{"compound": "hydrogen-terminated germanium (111) with one Ge-H bond per top-layer atom", "system": "etch step (*Ge)3GeH + H(g) → (*Ge)2GeH2 + *Ge• (H• breaking the Ge-Ge back bond), cell area 1.25 nm²", "method": "r²SCAN+rVV10", "zero-point term in the energy of reaction, referenced to the separated reactants [eV]": 0.18}
{"compound": "a-Si3N4 surface at coverages of 4.3 nm⁻² for NH2 and 4.3 nm⁻² for NH", "system": "etch step (*N)2Si(OH)2 + H2O(g) → (*N)Si(OH)3 + *NH (H2O breaking the Si-N back bond; once the site has reacted with 1 H2O), Si site with initial bond lengths Si-O 1.65, 1.66 Å and Si-N 1.74, 1.74 Å, breaking the 1.74 Å bond, 1.16 nm² cell", "method": "r²SCAN+rVV10", "remark": "its edge-sharing tetrahedra may be unusually reactive; one patch of a glass that a learned potential made; one site of one small amorphous model; the surface is metastable, as it has a lower form", "zero-point term in the energy of reaction, referenced to the separated reactants [eV]": 0.14}